Computed values

intermetallic GdPt₂In (P6₃/mmc) by HISS => net magnetic moment μ 1.8 μB/atom
lanthanum iron oxide (LaFeO₃) (R3̄c), (112̄0) facet, 8.2 Å thin film by DFT-PBEsol => net magnetic moment μ 0.7 μB/atom
intermetallic CoPd₂ (C2/m), (001) facet, 17.8 Å thin film by DFT-HSE06 (remark: doubtful: the cells may be in different spin or electronic states, so their differences needn't come from the stated change) => net magnetic moment μ 0.9 μB/atom
iron arsenide (Fe₃As) (P6₃/mmc), (0001) facet, 4.2 Å thin film by DFT-HSE06 => net magnetic moment μ 2.4 μB/atom
YRuO3 (Pnma), (100) surface, 5.8 Å film by DFT-PBEsol => net magnetic moment μ 0.0 μB/atom
intermetallic V₅MnFe₄ (P4/mmm), (110) facet, 8.0 Å thin film by DFT-PBEsol => net magnetic moment μ 0.0 μB/atom
intermetallic Pt₄AgCu₅, (101) film, film thickness ca. 8 Å, Miller indices {501} in the underlying tetragonal lattice, Ru substitution at the outermost Cu positions by DFT-PBEsol => net magnetic moment μ 0.0 μB/atom
strontium rhodium fluoride (SrRhF₆) (R3̄m), (112̄0) facet, 10.8 Å thin film by r2SCAN+D3(BJ) => net magnetic moment μ 0.1 μB/atom
LiTl2TiCl6 (P-3m1) by DFT-HSE06 => net magnetic moment μ 0.1 μB/atom
intermetallic Co₅Ga₄Al (P4/mmm), (101) facet, 5.6 Å thin film by DFT-PBEsol => net magnetic moment μ 0.3 μB/atom
intermetallic Ti₃Co₂Ru₂Al (C2/m) by DFT-PBEsol => net magnetic moment μ 0.1 μB/atom
copper tantalum oxide (CuTa₂O₆) (Imm2) by HSEsol => net magnetic moment μ 0.1 μB/atom
HoCuS2 (Pnma), (100) surface, 6.7 Å film by DFT-PBEsol (remark: not the ground state) => net magnetic moment μ 1.0 μB/atom
La3Cu2Sn2 (Immm), (100) surface, 4.4 Å film by r2SCAN+D3(BJ)-ATM => net magnetic moment μ 0.1 μB/atom
VNbO4 (C2/c), (010) surface, 10.0 Å film by DFT-HSE06 => net magnetic moment μ 0.3 μB/atom
intermetallic Sc₃CoCu₂ (Cmmm), (010) facet, 13.4 Å thin film by DFT-r2SCAN => net magnetic moment μ 0.0 μB/atom